Simulation summary

compound; space group; functional; shear modulus [GPa]; E [GPa]
Fe7Ni2Al; P4/mmm; r²SCAN; 54; 146
NiAlO2(OH)2; Pmc21; r2SCAN+U; 59; 153
Mn2MoO5; I41/amd; r²SCAN; 32; 86
hexagonal Pd2Ge; P-62m; r²SCAN; 44; 122
Sc2Cr3Ge4; Pnma; GGA-PBEsol; 99; 244
manganic oxide; C2/c; r2SCAN+U; 75; 196
Cu18Zn2O15; C2; r2SCAN+rVV10; 21; 59
trizinc diphosphate; P-1; r²SCAN; 42; 110
Sr2Ta4H13; F-43m; r²SCAN; 66; 165
zircon-type yttrium orthoarsenate; -; r²SCAN; 60; 156
ScCo5Si2; P4/mmm; GGA-PBEsol; 43; 117
MnFe3In4O12; C2/c; r2SCAN+U+rVV10; 66; 178
ThVO3; Pnma; r2SCAN+U; 73; 191
Ba4As2Te; I-42d; r2SCAN+rVV10; 20; 50
ReFe; P4/nmm; r²SCAN; 114; 298
Rb4SeS3; Cmmm; r2SCAN+rVV10; 5; 13